Relaxed structures from a DFT study of Al(N(CH3)2)2(CH3) adsorbed on Al-terminated Al3Ti(110) precovered with 8.6 C per nm²

They can include metastable forms and reference structures, such as a clean host or a free molecule. Learned potentials proposed many of the starting structures, and made any amorphous part.

A slab (Al67C17H15N2Ti18), relaxed in rev-vdW-DF2 with the first 48 atoms held:
119
Lattice="10.842 0 0 -2.7105 12.9145 0 0 0 25" pbc="T T F"
Al 1.355 2.152 6
Al 4.066 2.152 6
Al 6.776 2.152 6
Al 9.487 2.152 6
Al -1.355 6.457 6
Al 1.355 6.457 6
Al 4.066 6.457 6
Al 6.776 6.457 6
Al -1.355 10.762 6
Al 1.355 10.762 6
Al 4.066 10.762 6
Al 6.776 10.762 6
Al 0 0 7.355
Ti 2.711 0 7.355
Al 5.421 0 7.355
Ti 8.132 0 7.355
Ti 0 4.305 7.355
Al 2.71 4.305 7.355
Ti 5.421 4.305 7.355
Al 8.132 4.305 7.355
Al 0 8.61 7.355
Ti 2.711 8.61 7.355
Al 5.421 8.61 7.355
Ti 8.131 8.61 7.355
Al 1.355 2.152 8.71
Al 4.066 2.152 8.71
Al 6.776 2.152 8.71
Al 9.487 2.152 8.71
Al -1.355 6.457 8.71
Al 1.355 6.457 8.71
Al 4.066 6.457 8.71
Al 6.776 6.457 8.71
Al -1.355 10.762 8.71
Al 1.355 10.762 8.71
Al 4.066 10.762 8.71
Al 6.776 10.762 8.71
Ti 0 0 10.066
Al 2.711 0 10.066
Ti 5.421 0 10.066
Al 8.132 0 10.066
Al 0 4.305 10.066
Ti 2.71 4.305 10.066
Al 5.421 4.305 10.066
Ti 8.132 4.305 10.066
Ti 0 8.61 10.066
Al 2.711 8.61 10.066
Ti 5.421 8.61 10.066
Al 8.131 8.61 10.066
Al 4.042 10.723 11.305
Al -1.407 10.802 11.328
Al 1.301 10.805 11.287
Al 1.364 2.104 11.411
Al 4.066 2.102 11.401
Al 4.035 6.464 11.361
Al 6.779 10.764 11.366
Al 6.767 2.117 11.458
Al 6.73 6.421 11.526
Al 1.369 6.459 11.457
Al 9.469 2.073 11.594
C 9.474 4.346 11.556
Al -1.334 6.601 11.554
Al 2.757 4.159 12.749
Ti 2.465 8.952 12.744
Al 5.092 8.478 12.796
Ti 5.312 12.515 12.776
Al 10.705 0.093 12.89
Ti 0.165 4.241 12.877
Ti 5.466 4.327 12.856
Ti 7.936 8.839 12.946
Ti 0.182 12.72 12.854
Al -0.192 9.205 13.139
Al 8.299 4.115 13.228
C 4.166 10.229 13.334
C 1.163 10.908 13.343
C -1.447 7.601 13.37
C 7.107 11.263 13.43
C 6.916 5.5 13.595
Al 5.154 1.662 13.803
Al 2.713 6.631 13.858
C 6.646 0.385 14.039
Al 0.096 6.605 14.048
Al 2.939 11.605 14.046
C 1.414 0.085 14.136
C 3.914 5.096 14.185
C 1.401 8.098 14.344
Al -1.839 11.101 14.33
Al 8.052 1.724 14.351
Al 1.465 2.044 14.393
C 6.351 8.322 14.437
Al 5.811 10.245 14.441
C -1.005 4.941 14.496
Al 5.421 6.406 14.588
Al 8.381 6.416 14.584
Al 3.714 3.359 15.186
Al 10.025 3.136 15.28
Al 1.296 9.921 15.267
H 3.936 8.399 16.184
H -1.479 8.79 16.188
Al 6.65 8.035 16.397
N 5.21 6.707 16.545
N 8.283 6.963 16.477
H 3.077 6.904 16.652
H -0.473 7.406 16.704
C 3.987 7.505 16.829
C -1.456 7.896 16.83
H 7.803 4.953 17.035
H 5.885 4.761 17.107
H 4.172 5.086 17.431
C 5.182 5.535 17.438
C 8.376 5.811 17.406
H 9.426 5.485 17.485
H 7.401 10.201 17.603
C 6.621 9.441 17.775
H 5.659 9.976 17.824
H 3.978 7.839 17.881
H -1.544 8.218 17.882
H 8.018 6.079 18.416
H 5.418 5.811 18.481
H 6.802 9.023 18.782

A slab (Al67C17H15N2Ti18), relaxed in rev-vdW-DF2 with the first 48 atoms held:
119
Lattice="10.842 0 0 -2.7105 12.9145 0 0 0 25" pbc="T T F"
Al 1.355 2.152 6
Al 4.066 2.152 6
Al 6.776 2.152 6
Al 9.487 2.152 6
Al -1.355 6.457 6
Al 1.355 6.457 6
Al 4.066 6.457 6
Al 6.776 6.457 6
Al -1.355 10.762 6
Al 1.355 10.762 6
Al 4.066 10.762 6
Al 6.776 10.762 6
Al 0 0 7.355
Ti 2.711 0 7.355
Al 5.421 0 7.355
Ti 8.132 0 7.355
Ti 0 4.305 7.355
Al 2.71 4.305 7.355
Ti 5.421 4.305 7.355
Al 8.132 4.305 7.355
Al 0 8.61 7.355
Ti 2.711 8.61 7.355
Al 5.421 8.61 7.355
Ti 8.131 8.61 7.355
Al 1.355 2.152 8.71
Al 4.066 2.152 8.71
Al 6.776 2.152 8.71
Al 9.487 2.152 8.71
Al -1.355 6.457 8.71
Al 1.355 6.457 8.71
Al 4.066 6.457 8.71
Al 6.776 6.457 8.71
Al -1.355 10.762 8.71
Al 1.355 10.762 8.71
Al 4.066 10.762 8.71
Al 6.776 10.762 8.71
Ti 0 0 10.066
Al 2.711 0 10.066
Ti 5.421 0 10.066
Al 8.132 0 10.066
Al 0 4.305 10.066
Ti 2.71 4.305 10.066
Al 5.421 4.305 10.066
Ti 8.132 4.305 10.066
Ti 0 8.61 10.066
Al 2.711 8.61 10.066
Ti 5.421 8.61 10.066
Al 8.131 8.61 10.066
Al 4.057 2.179 11.341
Al 4.021 6.457 11.32
Al 4.049 10.678 11.262
Al 6.825 10.71 11.349
Al -1.356 10.849 11.356
Al 1.278 10.881 11.357
Al 9.49 2.019 11.508
Al 1.344 2.174 11.476
Al 6.701 6.363 11.517
Al 1.335 6.51 11.491
C 9.467 4.39 11.581
Al -1.367 6.583 11.558
Al 6.709 1.832 11.743
Al 2.674 4.401 12.635
Al 5.028 8.477 12.727
Ti 5.323 4.309 12.772
Ti 2.507 8.992 12.767
Ti 5.278 12.319 12.84
Ti 2.609 0.179 12.853
Al 8.052 3.79 12.918
Al -0.201 8.923 12.852
Ti 7.784 8.721 12.964
Ti 0.052 4.185 13.078
Al 7.888 12.843 13.057
C 4.137 10.406 13.326
C 7.279 10.892 13.42
C 1.706 2.86 13.452
C -1.478 7.524 13.456
C 6.64 0.594 13.649
C 6.905 5.275 13.56
Al 2.662 11.808 13.596
Al 4.963 1.623 13.859
Al 2.751 6.756 13.895
C 3.861 5.154 14.178
Al 8.4 1.55 14.273
Al 8.482 6.062 14.337
C 6.214 8.169 14.291
Al -1.585 10.915 14.256
C -1.387 12.853 14.33
Al 0.103 6.695 14.367
C 1.401 8.228 14.374
Al 5.793 10.165 14.518
Al 5.51 6.266 14.611
Al 3.342 3.306 14.926
C -0.785 4.995 14.869
Al 1.124 1.752 15.006
Al 0.935 10.065 15.127
Al 9.853 3.223 15.638
Al 6.579 8.222 16.241
H 3.725 9.546 16.4
N 5.798 10.053 16.481
N 5.569 6.55 16.594
H 3.619 7.426 16.589
H -1.829 8.899 16.827
H 7.69 10.987 16.806
H 7.284 5.322 16.937
H 4.058 11.21 16.923
C 4.411 10.167 16.995
H 8.836 7.157 17.063
H 6.283 12.053 17.052
H 3.673 5.744 17.162
C 4.214 6.706 17.171
C 8.313 8.122 17.176
C 6.662 11.026 17.193
H 5.722 4.542 17.292
C 6.279 5.493 17.351
H 4.349 9.855 18.053
H 4.269 7.066 18.214
H 8.174 8.27 18.263
H 6.689 10.808 18.275
H 6.388 5.77 18.414

A slab (Al67C17H15N2Ti18), relaxed in rev-vdW-DF2 with the first 48 atoms held:
119
Lattice="10.842 0 0 -2.7105 12.9145 0 0 0 25" pbc="T T F"
Al 1.355 2.152 6
Al 4.066 2.152 6
Al 6.776 2.152 6
Al 9.487 2.152 6
Al -1.355 6.457 6
Al 1.355 6.457 6
Al 4.066 6.457 6
Al 6.776 6.457 6
Al -1.355 10.762 6
Al 1.355 10.762 6
Al 4.066 10.762 6
Al 6.776 10.762 6
Al 0 0 7.355
Ti 2.711 0 7.355
Al 5.421 0 7.355
Ti 8.132 0 7.355
Ti 0 4.305 7.355
Al 2.71 4.305 7.355
Ti 5.421 4.305 7.355
Al 8.132 4.305 7.355
Al 0 8.61 7.355
Ti 2.711 8.61 7.355
Al 5.421 8.61 7.355
Ti 8.131 8.61 7.355
Al 1.355 2.152 8.71
Al 4.066 2.152 8.71
Al 6.776 2.152 8.71
Al 9.487 2.152 8.71
Al -1.355 6.457 8.71
Al 1.355 6.457 8.71
Al 4.066 6.457 8.71
Al 6.776 6.457 8.71
Al -1.355 10.762 8.71
Al 1.355 10.762 8.71
Al 4.066 10.762 8.71
Al 6.776 10.762 8.71
Ti 0 0 10.066
Al 2.711 0 10.066
Ti 5.421 0 10.066
Al 8.132 0 10.066
Al 0 4.305 10.066
Ti 2.71 4.305 10.066
Al 5.421 4.305 10.066
Ti 8.132 4.305 10.066
Ti 0 8.61 10.066
Al 2.711 8.61 10.066
Ti 5.421 8.61 10.066
Al 8.131 8.61 10.066
Al 3.985 2.169 11.286
Al 6.776 2.15 11.316
Al -1.297 10.832 11.312
Al 1.261 2.143 11.403
Al 9.465 2.062 11.432
Al 1.363 6.456 11.39
Al 4.031 6.459 11.449
C 9.434 4.46 11.541
Al 6.781 6.312 11.518
Al -1.352 6.601 11.54
Al 4.15 10.717 11.493
Al 6.833 10.8 11.457
Al 1.439 10.86 11.501
Ti 2.789 0.088 12.701
Al 5.394 8.384 12.738
Al 0.069 8.806 12.683
Ti 5.356 4.122 12.778
Ti 2.736 8.666 12.786
Ti 8.164 8.858 12.806
Al 5.407 0.606 12.904
Ti 0.083 4.413 12.935
Al 0.08 0.097 13.003
Al 8.118 3.806 13.011
Ti 5.575 12.785 12.997
Al 2.653 3.657 13.136
C 3.789 1.858 13.367
C 6.841 5.247 13.467
C 4.221 9.851 13.546
C 7.15 11.27 13.507
C 0.886 2.818 13.868
Al 2.356 6.127 13.866
Al 8.136 6.561 14.07
Al 9.766 2.196 14.228
C 1.436 7.888 14.179
C 3.917 4.807 14.254
C 6.672 8.054 14.319
Al -1.812 10.963 14.3
C -1.039 12.686 14.307
C 3.975 12.904 14.276
C -1.001 9.221 14.367
Al 2.987 11.202 14.377
Al 5.383 6.186 14.527
Al 5.94 10.135 14.523
Al 2.132 1.584 14.836
Al -0.379 7.294 14.83
Al 6.97 1.837 14.953
Al 0.917 9.747 14.985
Al 4.381 2.911 15.13
H 3.486 7.649 16.298
Al 6.608 8.111 16.314
N 5.339 6.603 16.481
N 5.929 9.999 16.482
H 3.823 9.711 16.677
H 7.954 10.672 16.683
H 6.875 5.188 16.935
H 3.345 5.986 16.917
C 3.964 6.899 16.948
H 6.715 11.941 16.919
C 6.954 10.879 17.099
H 4.397 11.329 17.145
H 5.213 4.614 17.244
C 4.643 10.253 17.167
C 5.883 5.492 17.3
H 8.88 8.607 17.46
H 8.472 6.903 17.679
C 8.045 7.916 17.652
H 3.972 7.279 17.985
H 4.69 9.935 18.225
H 7.016 10.704 18.186
H 5.975 5.786 18.36
H 7.665 8.137 18.666

A slab (Al67C17H15N2Ti18), relaxed in rev-vdW-DF2 with the first 48 atoms held:
119
Lattice="10.842 0 0 -2.7105 12.9145 0 0 0 25" pbc="T T F"
Al 1.355 2.152 6
Al 4.066 2.152 6
Al 6.776 2.152 6
Al 9.487 2.152 6
Al -1.355 6.457 6
Al 1.355 6.457 6
Al 4.066 6.457 6
Al 6.776 6.457 6
Al -1.355 10.762 6
Al 1.355 10.762 6
Al 4.066 10.762 6
Al 6.776 10.762 6
Al 0 0 7.355
Ti 2.711 0 7.355
Al 5.421 0 7.355
Ti 8.132 0 7.355
Ti 0 4.305 7.355
Al 2.71 4.305 7.355
Ti 5.421 4.305 7.355
Al 8.132 4.305 7.355
Al 0 8.61 7.355
Ti 2.711 8.61 7.355
Al 5.421 8.61 7.355
Ti 8.131 8.61 7.355
Al 1.355 2.152 8.71
Al 4.066 2.152 8.71
Al 6.776 2.152 8.71
Al 9.487 2.152 8.71
Al -1.355 6.457 8.71
Al 1.355 6.457 8.71
Al 4.066 6.457 8.71
Al 6.776 6.457 8.71
Al -1.355 10.762 8.71
Al 1.355 10.762 8.71
Al 4.066 10.762 8.71
Al 6.776 10.762 8.71
Ti 0 0 10.066
Al 2.711 0 10.066
Ti 5.421 0 10.066
Al 8.132 0 10.066
Al 0 4.305 10.066
Ti 2.71 4.305 10.066
Al 5.421 4.305 10.066
Ti 8.132 4.305 10.066
Ti 0 8.61 10.066
Al 2.711 8.61 10.066
Ti 5.421 8.61 10.066
Al 8.131 8.61 10.066
Al 1.315 2.151 11.328
Al 4.059 2.189 11.259
Al 6.86 2.15 11.329
Al -1.315 10.803 11.325
Al 6.666 10.762 11.312
Al 1.309 6.439 11.408
Al 3.957 6.442 11.414
Al 6.684 6.364 11.425
Al -1.352 6.54 11.531
Al 4.018 10.695 11.502
C 9.46 4.311 11.565
Al 1.348 10.933 11.602
Al 9.575 2.002 11.698
Ti 5.338 4.147 12.704
Ti 2.759 0.369 12.804
Al 5.233 8.346 12.754
Ti 2.571 8.644 12.811
Al -0.086 8.883 12.847
Al 8.138 12.543 12.82
Al 5.429 0.572 12.888
Ti 7.92 9.002 12.901
Ti 5.453 12.665 12.892
Ti 0.08 4.22 12.998
Al 8.132 3.983 13.128
Al 2.692 3.56 13.207
C 4.051 2.017 13.334
C 6.742 5.407 13.287
C -1.503 7.614 13.309
C 6.834 11.133 13.316
C 4.074 9.819 13.543
Al 2.448 6.114 13.849
C 1.381 0.039 14.216
Al -0.145 6.539 14.232
Al 8.043 6.511 14.204
C 6.728 0.042 14.309
Al 0.711 1.865 14.313
C 3.917 4.796 14.338
C 1.36 7.883 14.327
C 6.504 8.072 14.347
Al -0.907 11.055 14.319
Al 3.026 11.255 14.441
C 9.467 4.93 14.535
Al 5.34 6.205 14.567
Al 5.775 10.105 14.552
Al 7.016 1.913 14.93
Al 4.552 2.97 15.058
Al 1.148 9.656 15.268
Al 9.44 3.123 15.357
Al 6.571 8.149 16.321
H 3.505 7.672 16.361
H 7.937 10.764 16.36
N 5.929 10.038 16.51
N 5.354 6.621 16.559
H 6.736 11.993 16.826
H 3.352 6.006 16.967
C 3.975 6.916 17.012
H 9.01 8.611 17.049
H 3.869 9.744 16.988
C 7.028 10.937 16.957
H 6.907 5.24 17.051
H 8.657 6.89 17.284
C 4.737 10.315 17.343
H 4.476 11.386 17.301
H 5.253 4.646 17.356
C 5.907 5.535 17.403
C 8.227 7.902 17.368
H 7.271 10.76 18.018
H 3.972 7.291 18.052
H 8.053 8.077 18.445
H 4.93 10.05 18.399
H 5.986 5.852 18.458

A slab (Al67C17H15N2Ti18), relaxed in rev-vdW-DF2 with the first 48 atoms held:
119
Lattice="10.842 0 0 -2.7105 12.9145 0 0 0 25" pbc="T T F"
Al 1.355 2.152 6
Al 4.066 2.152 6
Al 6.776 2.152 6
Al 9.487 2.152 6
Al -1.355 6.457 6
Al 1.355 6.457 6
Al 4.066 6.457 6
Al 6.776 6.457 6
Al -1.355 10.762 6
Al 1.355 10.762 6
Al 4.066 10.762 6
Al 6.776 10.762 6
Al 0 0 7.355
Ti 2.711 0 7.355
Al 5.421 0 7.355
Ti 8.132 0 7.355
Ti 0 4.305 7.355
Al 2.71 4.305 7.355
Ti 5.421 4.305 7.355
Al 8.132 4.305 7.355
Al 0 8.61 7.355
Ti 2.711 8.61 7.355
Al 5.421 8.61 7.355
Ti 8.131 8.61 7.355
Al 1.355 2.152 8.71
Al 4.066 2.152 8.71
Al 6.776 2.152 8.71
Al 9.487 2.152 8.71
Al -1.355 6.457 8.71
Al 1.355 6.457 8.71
Al 4.066 6.457 8.71
Al 6.776 6.457 8.71
Al -1.355 10.762 8.71
Al 1.355 10.762 8.71
Al 4.066 10.762 8.71
Al 6.776 10.762 8.71
Ti 0 0 10.066
Al 2.711 0 10.066
Ti 5.421 0 10.066
Al 8.132 0 10.066
Al 0 4.305 10.066
Ti 2.71 4.305 10.066
Al 5.421 4.305 10.066
Ti 8.132 4.305 10.066
Ti 0 8.61 10.066
Al 2.711 8.61 10.066
Ti 5.421 8.61 10.066
Al 8.131 8.61 10.066
Al 1.352 2.135 11.273
Al 4.07 2.176 11.298
Al 6.804 2.192 11.293
Al 9.541 2.185 11.306
Al 1.269 6.428 11.317
Al 6.707 6.413 11.309
Al -1.328 10.804 11.312
Al 9.432 6.503 11.441
Al 4.048 10.721 11.496
Al 1.354 10.86 11.496
Al 6.794 10.81 11.551
Al 3.965 6.357 11.655
Al -0.084 8.761 12.639
Ti 2.772 0.208 12.783
Ti 5.383 4.12 12.834
Ti 0.087 4.269 12.753
Al 5.326 8.524 12.815
Ti 2.555 8.664 12.751
Al 5.491 0.554 12.896
Ti 8.362 0.158 12.953
Ti 8.115 8.624 12.978
Al 2.709 3.674 13.089
Al 8.14 3.423 13.306
C 3.932 1.928 13.384
C 6.82 11.56 13.482
C 3.953 9.774 13.58
Al 0.034 1.33 13.654
C 3.863 5.293 13.689
Al 7.651 5.981 13.753
Al 2.098 6.188 13.785
Al -0.551 6.619 14.003
C -1.275 9.627 14.009
Al -2.129 11.399 13.989
C 1.034 3.146 14.243
C 9.313 4.921 14.238
C 6.59 7.745 14.204
C 1.083 7.845 14.166
Al 2.495 11.128 14.216
C 1.489 0.158 14.327
C 8.997 1.807 14.305
C 3.964 12.588 14.271
Al 5.229 10.963 14.5
Al 5.24 6.276 14.657
Al 2.386 1.782 15.03
Al 0.519 9.633 15.002
Al 7.262 1.33 15.246
Al 4.857 2.6 15.169
Al 10.088 3.376 15.217
H 3.193 7.862 16.139
Al 6.413 8.376 16.086
N 5.686 10.262 16.28
H 7.702 10.995 16.351
N 5.06 6.895 16.509
H 3.622 9.887 16.71
H 3.062 6.24 16.871
C 3.652 7.176 16.867
C 6.753 11.105 16.894
H 6.466 12.172 16.878
H 8.712 8.919 17.14
H 6.626 5.621 17.214
H 8.381 7.189 17.235
C 4.503 10.343 17.182
C 7.918 8.184 17.349
H 4.258 11.397 17.398
H 4.976 5.014 17.519
C 5.605 5.921 17.491
H 3.578 7.62 17.874
H 6.931 10.807 17.94
H 4.701 9.835 18.142
H 7.645 8.289 18.413
H 5.633 6.358 18.504

A slab (Al66C12Ti18), relaxed in rev-vdW-DF2 with the first 48 atoms held:
96
Lattice="10.842 0 0 -2.7105 12.9145 0 0 0 25" pbc="T T F"
Al 1.355 2.152 6
Al 4.066 2.152 6
Al 6.776 2.152 6
Al 9.487 2.152 6
Al -1.355 6.457 6
Al 1.355 6.457 6
Al 4.066 6.457 6
Al 6.776 6.457 6
Al -1.355 10.762 6
Al 1.355 10.762 6
Al 4.066 10.762 6
Al 6.776 10.762 6
Al 0 0 7.355
Ti 2.711 0 7.355
Al 5.421 0 7.355
Ti 8.132 0 7.355
Ti 0 4.305 7.355
Al 2.71 4.305 7.355
Ti 5.421 4.305 7.355
Al 8.132 4.305 7.355
Al 0 8.61 7.355
Ti 2.711 8.61 7.355
Al 5.421 8.61 7.355
Ti 8.131 8.61 7.355
Al 1.355 2.152 8.71
Al 4.066 2.152 8.71
Al 6.776 2.152 8.71
Al 9.487 2.152 8.71
Al -1.355 6.457 8.71
Al 1.355 6.457 8.71
Al 4.066 6.457 8.71
Al 6.776 6.457 8.71
Al -1.355 10.762 8.71
Al 1.355 10.762 8.71
Al 4.066 10.762 8.71
Al 6.776 10.762 8.71
Ti 0 0 10.066
Al 2.711 0 10.066
Ti 5.421 0 10.066
Al 8.132 0 10.066
Al 0 4.305 10.066
Ti 2.71 4.305 10.066
Al 5.421 4.305 10.066
Ti 8.132 4.305 10.066
Ti 0 8.61 10.066
Al 2.711 8.61 10.066
Ti 5.421 8.61 10.066
Al 8.131 8.61 10.066
Al 1.294 2.102 11.299
Al 4.011 2.149 11.285
Al 6.753 2.155 11.268
Al 9.512 2.167 11.274
Al -1.315 10.78 11.305
Al 1.319 6.402 11.399
Al -1.361 6.481 11.425
Al 4.015 6.455 11.397
Al 6.689 6.451 11.486
Al 4.07 10.757 11.479
Al 1.388 10.858 11.499
Al 6.857 10.915 11.645
Al 0.038 8.772 12.641
Ti 0.087 4.246 12.73
Ti 2.697 0.126 12.759
Ti 8.231 0.273 12.849
Ti 5.381 4.026 12.768
Ti 2.726 8.546 12.83
Al 5.467 8.757 12.775
Al 5.387 0.525 12.877
Ti 8.224 8.531 12.924
Al 8.159 3.502 13.137
Al 2.666 3.612 13.108
C 3.834 1.851 13.371
C 4.019 9.869 13.597
C 6.858 11.813 13.577
Al -0.159 0.989 13.662
C 6.644 7.498 13.809
Al 2.321 6.084 13.925
Al 4.983 6.41 13.903
Al 7.714 5.882 13.952
Al -0.433 6.602 13.992
C 0.939 2.963 14.099
C -1.22 9.452 14.089
Al -2.136 11.222 14.068
C 8.857 1.879 14.229
C 1.209 7.763 14.169
C 1.462 0.008 14.331
C 3.954 4.77 14.271
C 9.405 4.94 14.303
Al 2.507 11.115 14.322
C 3.845 12.696 14.323
Al 5.183 11.199 14.441
Al 6.974 1.616 15.004
Al 2.264 1.675 14.973
Al 10.047 3.262 15.091
Al 0.591 9.523 15.053
Al 4.502 2.929 15.162
